First-principles data

DFT-PBEsol predicts that SnSi3 (R3m) (-1.5% uniaxial strain parallel to [0001]) (remark: doubtful: the gap is so narrow that the bands may be crossed or inverted) has a theoretical smallest direct gap of 0.300 eV.
DFT-PBE predicts that Ga2Al3As5 (I-4m2) has a theoretical smallest direct gap of 0.992 eV.